HSEsol gives a (100) slab of In3P2As [C2] (slab thickness = 18.9 Å) a CBM depth below vacuum of 4.01 eV.
GAM predicts that Al2CO [I-42d] has a lowest zone-center optical phonon frequency (negative if imaginary) of 254.7 cm^-1, a relative permittivity ε_r (electronic contribution, averaged over directions) of 5.259, a zero-frequency electronic refractive index (directional average) of 2.293 and a double refraction (n_e − n_o) of -0.029. Experiment gives Al2CO (hexagonal, P63mc) a refractive index of 2.16 (at 589 nm, along c).
GGA-PBEsol gives La6CN2 [P-1] an average volume per atom of 25.6 Å^3/atom.
optB86b-vdW predicts that an In-for-Cd substitution (In_Cd) (site 6 of 6) in CdS [Cm] (1 out of 18) (remark: doubtful: it includes the strain energy of another functional's geometry) has a substitutional energy of 0.71 eV.
r2SCAN+D3(BJ)-ATM predicts that an In-for-Zr substitution (In_Zr) in monoclinic ZrO2 [P2_1/c] (1 out of 16) has a total magnetic moment per cell of 1 Bohr magnetons and a highest spin magnetic moment among all atomic sites of 0.126 Bohr magnetons.
TASK predicts that a Pd-for-Pt substitution (Pd_Pt) in tetragonal PtS (1 out of 16) has a computed maximum gap around the Fermi energy of 0.935 eV and a computed electronic gap between occupied and empty levels of 0.935 eV. In experiments on undoped PtS (tetragonal, B17, P42/mmc), the optical gap is 0.8 eV (polycrystal).
HSE gives a neutral B interstitial (B_i) in GaLa2Sb4 [P-4m2] (28-atom simulation cell) a density of states within about 0.4 eV of the Fermi energy of 0.283 states/eV per atom.
LDA gives Ru3Nb2Y [P4/mmm] a density of states within about 0.4 eV of the Fermi energy of 0.854 states/eV per atom.
HSE predicts that a (11-20) slab of Hf2CBi [P6_3/mmc] (slab thickness = 6.8 Å) (remark: doubtful) has a density of states within about 0.2 eV of the Fermi energy of 0.386 states/eV per atom.
revM06 gives Ca substituting for V in Y2VO5 [C2/c] (1 in 4) (remark: doubtful) a computed maximum gap around the Fermi energy of 4.850 eV.
GGA-PBEsol predicts that a (010) slab of ordered BaSn0.5Ge0.5 [Amm2] (slab thickness = 5.2 Å) has a density of states within about 0.2 eV of the Fermi energy of 0.443 states/eV per atom.
LDA gives In substituting for Al in Mo3Al2C [P4132] (1 in 8) a density of states within about 0.4 eV of the Fermi energy of 0.662 states/eV per atom.
mBEEF predicts that a neutral H interstitial in Y3PtZn2 [P-3m1] (36-atom cell, from the pure elements) (remark: doubtful: it includes the strain energy of another functional's geometry) has an E_f of -0.03 eV.
HSE12 predicts that a (001) slab of BiLaO4 [C2/c] (slab thickness = 8.3 Å) has a CBM depth below vacuum of 4.27 eV.
r²SCAN gives the (10-10) surface of TiCoAl [P-62m] (19.9 Å film) (remark: doubtful: the cells may differ in a second way, such as a distortion that only some of them made, so their differences needn't come from the stated change) a density of states within about 0.2 eV of the Fermi energy of 0.464 states/eV per atom, a spin polarization P close to the Fermi level of 22.52 % and a highest spin magnetic moment among all atomic sites of 1.072 Bohr magnetons.
r²SCAN gives a Hg-for-Zn substitution (Hg_Zn) in ZnPt3La4 [Pmm2] (1 out of 4) a density of states within about 0.4 eV of the Fermi energy of 0.767 states/eV per atom.
BEEF-vdW predicts that Zr2IrCo [Cmcm] has an average volume per atom of 17.7 Å^3/atom.
HISS predicts that a (010) slab of MoTa2Zr2C5 [Imm2] (slab thickness = 9.0 Å) has a computed electronic band gap of 0.00 eV.
HSE gives a nanosheet of Ga2InTe3 a computed maximum gap around the Fermi energy of 2.208 eV and a computed electronic gap between occupied and empty levels of 2.208 eV.
HSE gives Li2MgTiO4 [I-4m2] an average volume per atom of 8.9 Å^3/atom.
GGA-PBEsol predicts that a (010) slab of ordered LiBr0.5I0.5 [Cm] (slab thickness = 4.3 Å) has a valence band maximum below the vacuum level of 6.84 eV.
rVV10 gives a neutral S monovacancy (V_S) (site 6 of 7) in ordered NbMoS3.5Se0.5 [Pm] (24-atom cell, chemical potentials of the pure elements) an E_f of 2.99 eV.
TASK predicts that TaRb2F2Br4 [C2/m] has a density of states within about 0.4 eV of the Fermi energy of 0.298 states/eV per atom.
r²SCAN predicts that ordered Al1.5In0.5Cu [Fmm2] has an average volume per atom of 15.7 Å^3/atom.
HSEsol gives a (100) slab of NaCsPo [P4/nmm] (slab thickness = 10.7 Å) a valence band maximum below the vacuum level of 3.95 eV.
LDA gives a neutral Sb monovacancy (V_Sb) in Y8Sb3PTe4 [R-3m] (32-atom simulation cell) a density of states within about 0.4 eV of the Fermi energy of 0.466 states/eV per atom.
r²SCAN gives a (110) slab of CsCl-type HgCa [Pm-3m] (slab thickness = 10.5 Å) an E_vac − E_F of 3.23 eV.
HISS gives a Ge-for-Al substitution (Ge_Al) in AlV2ScO6 [R3] (1 out of 4) a density of states within about 0.4 eV of the Fermi energy of 0.000 states/eV per atom, a total magnetic moment per cell of 17 Bohr magnetons and a highest spin magnetic moment among all atomic sites of 2.336 Bohr magnetons.
MACE-MPA-0 (machine-learned potential) predicts that HfZr3O8 [P422] (remark: doubtful: the cell and its end members may not have kept one structure) has an E_mix (ref. ZrO2 and HfO2, both P4/nbm) of 3.270 meV/atom.
r2SCAN+D3(BJ) predicts that double perovskite NbAlCa2O6 has an average volume per atom of 11.0 Å^3/atom.
HSE predicts that a W-for-Ti substitution (W_Ti) in SnPdTi6 [Pm-3] (1 out of 24) has a density of states within about 0.4 eV of the Fermi energy of 0.624 states/eV per atom.
rVV10 gives VSCl [C2/m] (remark: without LO-TO splitting) a highest phonon wavenumber at q = 0 (without LO–TO splitting) of 448 cm^-1.